Simulation summary

LDA run on RuGa2 intermetallic [Fddd], (001)-plane biaxial strain: +1% finished: theoretical smallest direct gap = 0.951 eV
GW (G₀W₀@PBEsol) run on indium yttrium aluminum nitride InYAl2N4 [P3m1], (0001)-plane biaxial strain: -1.5% finished: theoretical smallest direct gap = 2.233 eV